DFT results

rev-vdW-DF2//r2SCAN+rVV10 run on otherwise H-terminated Si(001)-(2×1), reaction SiH4(g) → SiH3* + H* (dissociative adsorption; SiH3 goes to the Ge atom and H to the Si atom) at the two atoms of one dimer (bare Si and bare Ge), 2.36 nm² cell (remark: r2SCAN+rVV10 missed its lab check on barriers) finished: forward reaction barrier from the adsorbed state = 0.38 eV, apparent barrier referenced to separated reactants = 0.06 eV, reverse barrier height Eb,rev = 1.91 eV, overall kinetic barrier (largest cumulative energy climb between any state and a later one) = 0.38 eV
rev-vdW-DF2//r2SCAN+rVV10 run on Ge(001) 2×1 surface without co-adsorbates, reaction SiH2Cl* → SiHCl* + H* (decomposition of an adsorbed fragment; the group's H moves to a surface Ge atom that is bonded to its site, and its Si atom bonds to a surface Ge atom that is bonded to its site) at neighbouring atoms of two dimers in one row (Ge-SiH2Cl and Ge-Cl), 2.56 nm² cell (remark: r2SCAN+rVV10 missed its lab check on barriers; a state with two lone dangling bonds may have a lower, spin-polarized form) finished: activation barrier from the start of the path = 0.76 eV, reverse barrier height Eb,rev = 0.25 eV
RPBE//r2SCAN+rVV10 run on α-cristobalite SiO2(101) with 4.9 single silanols per nm², reaction O-H* + Si(nPr)Cl3 → O-SiCl3* + C3H8 (first ligand exchange), 1.63 nm² cell (remark: r2SCAN+rVV10 missed its lab check on barriers) finished: forward reaction barrier from the adsorbed state = 2.25 eV, apparent barrier referenced to separated reactants = 2.60 eV, activation energy of the reverse reaction starting from the adsorbed products = 3.18 eV, overall reaction barrier, maximum energy rise from any state to a subsequent state, including product desorption = 2.60 eV
optB88-vdW//r2SCAN+rVV10 run on H-capped silicon (100)-(2×1) surface, one H on each atom of the dimers, reaction Si-H* + Mo(MeCp)(CO)2(NO) → Si-Mo(CO)2(NO)* + MeCpH (Mo(MeCp)(CO)2(NO) = dicarbonyl(methylcyclopentadienyl)(nitrosyl)molybdenum), 1.18 nm² cell (remark: r2SCAN+rVV10 missed its lab check on barriers) finished: transition-state energy relative to the adsorbed state = 2.07 eV, transition-state energy referenced to the reactants at infinite separation = 1.34 eV
r2SCAN+rVV10 run on OH-terminated amorphous Al₂O₃ (7.2 OH nm⁻²), reaction SiMe3(NMe2) → SiMe3* + NMe2* (SiMe3(NMe2) = (dimethylamino)trimethylsilane), 1.11 nm² cell (remark: this method missed its lab check on barriers; one patch of a glass that a learned potential made; the slab has a lower form) finished: transition-state energy relative to the adsorbed state = 1.39 eV, transition-state energy referenced to the reactants at infinite separation = 0.20 eV
RPBE//r2SCAN+rVV10 run on fluorinated m-HfO₂(1̄11) with 18.3 F/nm², ligand transfer F* + SiHCl(CH3)2 → Cl* + SiHF(CH3)2, which hands Cl to a top Hf atom (originally bonded to 5 F and 3 O), 1.31 nm² cell (remark: r2SCAN+rVV10 missed its lab check on barriers; a lower path may exist; the starting site has a lower form; the surface is metastable, as it has a lower form) finished: intrinsic barrier from the adsorbed state = 1.81 eV, energy of the TS referenced to the separated reactants = 2.18 eV, Ea,rev (from the adsorbed products) = 0.18 eV
RPBE//r2SCAN+rVV10 run on H-covered 4H-SiC(0001̄) with bilayer steps, apart from the reacting sites, reaction NH3(g) → NH2* + H* (dissociative adsorption; NH2 goes to the Si atom and H to the C atom) at an atom of a step's edge and a top atom bonded to it (bare Si and bare C), 2.62 nm² cell (remark: r2SCAN+rVV10 missed its lab check on barriers) finished: forward reaction barrier from the adsorbed state = 0.49 eV, apparent barrier referenced to separated reactants = -0.23 eV, reverse barrier height Eb,rev = 2.29 eV
HSE06-D3(BJ)//r2SCAN+rVV10 run on non-crystalline Si₃N₄ with 4.3 NH₂ and 4.3 NH groups per square nanometre and MoOF₃ grafted onto N by reaction of MoOF₄ with a surface N-H group (HF released), reaction MoOF3* + H2 → MoHF3(OH)*, 1.16 nm² cell (remark: not checked against measurements; its edge-sharing tetrahedra may be unusually reactive; one patch of a glass that a learned potential made; the slab has a lower form) finished: transition-state energy relative to the adsorbed state = 2.42 eV, transition-state energy referenced to the reactants at infinite separation = 2.31 eV, reaction energy to the adsorbed products, relative to the separated reactants = 1.18 eV
HSE06-D3(BJ)//r2SCAN+rVV10 run on AlN(0001) with every outermost Al atom capped, 75% by NH₂ and 25% by NH₃, reaction N-H* + Hf(MeCp)2Me(OMe) → N-Hf(MeCp)2Me* + MeOH (with that N pulled off the surface, so that the unit has no bond to the surface; Hf(MeCp)2Me(OMe) = methoxo(methyl)bis(methylcyclopentadienyl)hafnium), 1.00 nm² cell (remark: r2SCAN+rVV10 missed its lab check on barriers; a higher saddle may lie on the way; the polar slab has an unscreened field) finished: transition-state energy relative to the adsorbed state = 2.57 eV, transition-state energy referenced to the reactants at infinite separation = 1.66 eV